According to PBEsol+DMFT, ordered Hf₀.₅Ti₀.₅Al (Cmmm, no. 65) has a largest lasting moment of a d shell in the paramagnet of 0.310 μB, a largest instantaneous moment of a d shell of 1.641 μB and a mass enhancement of the quasiparticles of 1.185.
At the PBEsol+DMFT level, Fe1 S1 (P4/nmm, no. 129) shows a largest lasting moment of a d shell in the paramagnet of 0.265 μB, a largest instantaneous moment of a d shell of 1.805 μB and a mass enhancement of the quasiparticles of 1.447.
According to PBEsol+DMFT, Mg1 Sc2 Ti1 (P4/mmm, no. 123) has a largest lasting moment of a d shell in the paramagnet of 0.285 μB, a largest instantaneous moment of a d shell of 1.712 μB and a mass enhancement of the quasiparticles of 1.128.
At the PBEsol+DMFT level, Ba1 Fe1 P2 Rh1 (I4̄m2, no. 119) shows a largest lasting moment of a d shell in the paramagnet of 0.200 μB, a largest instantaneous moment of a d shell of 1.752 μB and a mass enhancement of the quasiparticles of 1.214.
According to PBEsol+DMFT, Al2 Ni1 (Cmmm, no. 65) has a largest lasting moment of a d shell in the paramagnet of 0.043 μB, a largest instantaneous moment of a d shell of 0.967 μB and a mass enhancement of the quasiparticles of 1.111.
According to PBEsol+DMFT, Mn1 Na2 O2 (P3̄m1, no. 164) has a largest lasting moment of a d shell in the paramagnet of 4.359 μB and a largest instantaneous moment of a d shell of 4.430 μB.
According to PBEsol+DMFT, Al1 Co1 Mn2 (P4mm, no. 99) has a largest lasting moment of a d shell in the paramagnet of 3.395 μB and a largest instantaneous moment of a d shell of 3.591 μB.
At the PBEsol+DMFT level, ordered V₂Ga₀.₅Al₀.₅N (P6̄m2, no. 187) shows a largest lasting moment of a d shell in the paramagnet of 0.235 μB, a largest instantaneous moment of a d shell of 1.842 μB and a mass enhancement of the quasiparticles of 1.328.